Calculated properties

BN [F4̄3m, No. 216], C-Mg pair (C_{B}–Mg_{B}), charge -2, atom: N with 1 C at 1.41 Å, 2 B at 1.50 to 1.52 Å and 1 Mg at 1.82 Å, 1.4 Å from the defect by DFT (r2SCAN) -> ground-state q_Bader(N) -1.92 e, N Bader charge variation ΔQ with respect to the perfect lattice 0.27 e
WC [P-6m2], interstitial N, most stable site, N takes a site of C and pushes that atom out, N next to 1 C, host C displaced off the lattice sites by DFT (r2SCAN) -> q_Bader(N) -1.51 e, nitrogen atomic volume V from Bader partitioning 7.6 Å^3
amorphous Ta2O5 with 4.7 OH per nm², N atom (in C4H12N2Ti; bonded to 2 C and Ti; one of 2 alike) of the adsorbed product of the step O-H* + O-Ti(NMe2)3* → (O)2Ti(NMe2)2* + HNMe2 (earlier: Ti(NMe2)4 binds at O-H and loses NMe2 as HNMe2), coverage 0.79 per nm² by r2SCAN on r2SCAN+rVV10 geometries (remark: one small patch, and a learned potential made the glass; the surface is metastable, as it has a lower form; the product may have lower forms) -> ground-state partial charge on N from Bader analysis -1.24 e, N Bader charge (core-hole state, incl. hole charge) -1.19 e, number of electrons gained by the adsorbate on core-hole formation from Bader analysis, which overestimates the charge transfer 0.23, full span of initial-state N 1s XPS shifts within the set of like atoms (highest − lowest) 0.16 eV
monoclinic HfO2 [P21/c], N on O's site next to Nb on Hf's site, charge 0, on the O site with 4 Hf at 2.14 to 2.25 Å, atom: N with 1 Nb at 1.94 Å and 3 Hf at 2.19 to 2.27 Å, part of the defect by DFT (r2SCAN) -> ground-state q_Bader(N) -1.57 e
bare Si(100), with buckled dimers (p(2×2)), N atom (bonded to 2 C and Zr; one of 2 alike) of intact adsorbed Zr(NEtMe)4, coverage 0.42 per nm² by r2SCAN on r2SCAN+rVV10 geometries (remark: partly dissociated, with a bond stretched by over 18%) -> ground-state partial charge on N from Bader analysis -1.26 e, N Bader charge (core-hole state, incl. hole charge) -1.20 e, number of electrons gained by the adsorbate on core-hole formation from Bader analysis, which overestimates the charge transfer 0.32
bare GaAs (110) substrate, N atom (bonded to 2 C and Ti; one of 2 alike) of intact adsorbed Ti(NMe2)4, areal coverage of 0.74 per square nanometer by r2SCAN on r2SCAN+rVV10 geometries -> ground-state partial charge on N from Bader analysis -1.19 e, N Bader charge (core-hole state, incl. hole charge) -1.17 e, number of electrons gained by the adsorbate on core-hole formation from Bader analysis, which overestimates the charge transfer 0.33, full span of initial-state N 1s XPS shifts within the set of like atoms (highest − lowest) 0.11 eV
hydroxylated anatase TiO2(001), with 4.7 terminal OH per nm², N atom (bonded to 2 C, and to Ti of the surface) of intact adsorbed imidazole, coverage 0.78 per nm² by r2SCAN on r2SCAN+rVV10 geometries (remark: the real surface's full reconstruction is left out) -> ground-state partial charge on N from Bader analysis -1.33 e, N Bader charge (core-hole state, incl. hole charge) -1.19 e, number of electrons gained by the adsorbate on core-hole formation from Bader analysis, which overestimates the charge transfer 0.17
hydroxylated wurtzite ZnO(0001), with 5.6 bridging OH per nm², N atom (in C4H12GaN2; bonded to 2 C and Ga) of the adsorbed product of the step O-H* + Ga(NMe2)3 → O-Ga(NMe2)2* + HNMe2, coverage 0.92 per nm² by r2SCAN on r2SCAN+rVV10 geometries (remark: the slab has an unscreened polarization field; the product may have lower forms) -> ground-state partial charge on N from Bader analysis -1.30 e, N Bader charge (core-hole state, incl. hole charge) -1.20 e, number of electrons gained by the adsorbate on core-hole formation from Bader analysis, which overestimates the charge transfer 0.21